Calculated properties

| compound | space group | method | remark | formation energy [eV per atom] |
|---|---|---|---|---|
| NbCu₂Al | P4/mmm | DFT (PBEsol) | - | -0.13 |
| NaPbLaBr₆ | P3 | DFT (r2SCAN) | - | -1.90 |
| AlLiF₆ | Fm3̄m | SevenNet-l3i5 (machine-learned potential) | - | -2.43 |
| CrCu₅ | C2/m | DFT (LDA) | doubtful: it includes the strain energy of another functional's geometry | 0.25 |
| Mg₄Ta₂Pd₃Pt₃ | P4/mmm | r2SCAN+rVV10 | - | -0.68 |
| Ti₃PbO | Cmcm | DFT (PBEsol) | - | -1.16 |
| Rb3SeO4F | I4/mcm | hybrid DFT (HSE06) | - | -1.75 |
| PrAlH₆ | R3̄m | DFT (r2SCAN) | - | -0.44 |
| ordered NbW₀.₅Mo₀.₅ | P4/mmm | PET-OMat-S (machine-learned potential) | - | -0.06 |
| CaBeAsH | P3m1 | SevenNet-0 (machine-learned potential) | - | -0.76 |
| TiSnPtSe₆ | P312 | PET-OMAD-S (machine-learned potential) | doubtful: it includes the strain energy of another functional's geometry | -0.57 |
| Y₃ScIn₄ | Im3̄m | r2SCAN-L | doubtful: it includes the strain energy of another functional's geometry | -0.49 |
| ordered GeS₀.₂Te₀.₈ | R3̄m | AM05 | - | -0.08 |
| Nb₄ZnSnC₂ | P6̄m2 | DFT (PBEsol) | - | -0.48 |
| ScNi₆Bi | P4/mmm | hybrid DFT (HSE06) | doubtful: it includes the strain energy of another functional's geometry | -0.14 |
| CeNiSi | P63/mmc | PET-OMat-S (machine-learned potential) | - | -0.73 |
| Ga₅AlAs₄Sb₂ | P3m1 | PET-OMAD-S (machine-learned potential) | - | -0.23 |
| SbBiTe₃ | C2/m | PET-MAD-S 1.6 (machine-learned potential) | doubtful: it includes the strain energy of another functional's geometry | -0.19 |
| UFeSn | P6̄2m | PET-OMat-S (machine-learned potential) | - | -0.08 |
| Hf2TaNbCr8 | P-4m2 | MACE-MPA-0 (machine-learned potential) | - | -0.11 |
| BaPtHgGa₂ | I4̄m2 | DFT (PBEsol) | - | -0.51 |
| Ni4InSn2Sb | Pmm2 | DFT (r2SCAN) | - | -0.09 |
| Mn₂IrCo₂PdGa₂ | P4̄m2 | optB86b-vdW | doubtful: it includes the strain energy of another functional's geometry | -0.28 |
| BaLaS₂F | P4/nmm | DFT (r2SCAN) | - | -2.96 |
| MgIr₂C₆ | Cmmm | DFT (LDA) | doubtful: it includes the strain energy of another functional's geometry | 2.10 |
| Zr₄Cd | C2/m | DFT (r2SCAN) | - | -0.03 |
| MgHg2WN4 | I-42m | WC | - | -0.27 |
| Y₃Pt₂Au₃ | P6̄2m | TPSS | doubtful: it includes the strain energy of another functional's geometry | -0.96 |
| Co₂Ni₃ | C2/m | MS0 | doubtful: it includes the strain energy of another functional's geometry | -0.06 |
| Rb₄HClBr₂ | P2/m | PET-OMAD-S (machine-learned potential) | - | -1.45 |
| LaSn₂TaO₆ | Fm3̄m | DFT (PBEsol) | - | -2.13 |
| NaGeBiTe₃ | P3m1 | DFT (PBEsol) | - | -0.36 |